r2SCAN run on P-doped Σ9 (221)[1-10] symmetric tilt grain boundary of fcc Cu, substituting for Cu 2.2 Å from the boundary plane, one solute atom per 0.77 nm² (remark: this method missed its lab check) finished: segregation energy from a substitutional site in bulk Cu (negative if bound) = -0.24 eV